When orthorhombic In$_{2}$Al$_{3}$P$_{4}$As (space group Imm2) is calculated with r2SCAN, the hole mass (harmonic mean over directions) is 0.404 m_e. When AlPOS₃ (space group P1, no. 1) is calculated with TASK (remark: doubtful), the hole mass (harmonic mean over directions) is 1.660 m_e. We ran LDA on monoclinic RbCdClBr$_{2}$ (space group P2$_{1}$/m) (remark: doubtful) and found that its hole mass (harmonic mean over directions) is 2.721 m_e. We ran r2SCAN on Pb3CdSSe3 (space group Cm) and found that its hole mass (harmonic mean over directions) is 0.263 m_e. We ran LAK on rhombohedral ordered In$_{0.2}$Al$_{0.8}$N (space group R-3m) and found that its hole mass (harmonic mean over directions) is 0.831 m_e. When cubic Ca$_{6}$GeO$_{8}$ (space group Fm-3m) is calculated with PBEsol (remark: doubtful), the hole mass (harmonic mean over directions) is 1.389 m_e. When monoclinic AlNbO$_{4}$ (space group P2/c) is calculated with SOGGA (remark: doubtful), the hole mass (harmonic mean over directions) is 2.032 m_e. When Ga3AlSeS5 (space group Cm) is calculated with r2SCAN, the hole mass (harmonic mean over directions) is 0.901 m_e. We ran r2SCAN+D3(BJ) on Cd3HgZn2S6 (space group P3m1) and found that its hole mass (harmonic mean over directions) is 0.455 m_e. We ran r2SCAN on monoclinic Mg$_{3}$VO$_{4}$ (space group P2/c) (remark: doubtful) and found that its hole mass (harmonic mean over directions) is 3.895 m_e. When monoclinic KNaLi$_{2}$Be$_{4}$SbP$_{3}$ (space group Cm) is calculated with PBEsol (remark: doubtful), the hole mass (harmonic mean over directions) is 0.323 m_e. When tetragonal CaMgS$_{2}$ (space group P4/mmm) is calculated with r2SCAN, the hole mass (harmonic mean over directions) is 0.495 m_e and the energy relative to the R-3m structure is 55.36 meV/atom.